Simulation summary

| formula | case | method | remark | result |
|---|---|---|---|---|
| α-cristobalite SiO$_{2}$(101) with 4.9 Q³ silanols/nm² | surface O atom (bonded to H and Si, and to Hf of the adsorbate; level with the adsorbate-free surface's top heavy atom) beside the adsorbed product of the step O-Hf(NEtMe)3* + H → O-Hf(NEtMe)2(NMeCHMe)* + H2 (earlier: Hf(NEtMe)4 binds at O-H and loses NEtMe as HNEtMe), 0.61 nm⁻² coverage | r2SCAN on r2SCAN+rVV10 geometries | the product may have lower forms | Bader charge of O (ground state) -1.48 e |
| hydroxylated α-Al$_{2}$O$_{3}$(0001) slab carrying 15.3 bridging OH groups per square nanometer of surface | surface O atom (bonded to H and 2 Al, and to Zr of the adsorbate; donating 2 H bonds to O; level with the adsorbate-free surface's top heavy atom; one of 3 alike) beside intact adsorbed ZrCl4, 0.73 nm⁻² coverage | r2SCAN on r2SCAN+rVV10 geometries | - | Bader charge of O (ground state) -1.48 e; Bader charge of O (with the core hole, counting its charge) -0.94 e; range of the initial-state O 1s shifts over the like atoms (highest less lowest) 0.29 eV |
| hydroxylated (-111) face of monoclinic-phase HfO$_{2}$ bearing 2.3 terminal and 2.3 bridging OH groups per square nanometer | O atom (in C2H7HfNO; bonded to H and Hf) of the adsorbed product of the step (O)2Hf(NMe2)2* + H2O → (O)2Hf(NMe2)(OH)* + HNMe2 (earlier: Hf(NMe2)4 binds at O-H and loses NMe2 as HNMe2, then the grafted group loses NMe2 as HNMe2 to another O-H), 0.76 nm⁻² coverage | r2SCAN on r2SCAN+rVV10 geometries | the product may have lower forms | Bader charge of O (ground state) -1.30 e; Bader charge of O (with the core hole, counting its charge) -0.74 e; adsorbate's gain of Bader electrons with the core hole (which overstates the charge transfer) 0.25 |